Calculations on a thin film exposing the (100) face of vanadium dioxide (t ≈ 9 Å, outermost O atoms replaced with S) with PBEsol yield a magnetic moment per atom of 0.33 μ_B/atom. Calculations on diiron silicide (10-10) (space group P-3m1, No. 164) (6.8 Å thick film) with PBE yield a magnetic moment per atom of 1.13 μ_B/atom. Calculations on VNbO4 (space group P21/c) with PBE yield a magnetic moment per atom of 0.33 μ_B/atom. With PBEsol, we obtain for lead chromate (space group Cmmm, No. 65) a magnetic moment per atom of 0.33 μ_B/atom. Calculations on a thin film exposing the (100) face of Fe-Ni compound Fe4Ni (~12 Å thick ({211} of the parent cubic lattice), outermost Fe replaced by Mn) with PBEsol yield a magnetic moment per atom of 1.95 μ_B/atom. Calculations on the Ta-Nb-Fe compound Ta5NbFe7 (space group R3m, No. 160) with PBEsol yield a magnetic moment per atom of 0.61 μ_B/atom. Calculations on HfZrVTiO8 (space group Cmm2, No. 35) with PBEsol+U yield a magnetic moment per atom of 0.08 μ_B/atom. With PBE, we obtain for L10 NiFe (101) (space group P4/mmm, No. 123) (16.5 Å thick film) a magnetic moment per atom of 1.66 μ_B/atom.